Calculated properties

[LAK on r2SCAN geometries] amorphous InGaZnO_x (In/Ga/Zn molar ratio 10/1/1), O atom (bonded to 3 In and 1 Zn; 3.60 Å from the defect) at interstitial H (charge +1; as a hydroxyl; nearest metals In at 2.5 Å, In at 2.6 Å, In at 2.7 Å, In at 2.9 Å and In at 3.1 Å) (remark: such values missed their lab check; a learned potential made the glass; includes a lasting rearrangement of the glass): ¹⁷O NMR quadrupolar coupling parameter C_Q = 2.02 MHz